First-principles data

DFT (PBEsol) run on AgAu3Sn2S4Te2 (P1) finished: average distance between Au and its 4 nearest neighbours = 2.628 Å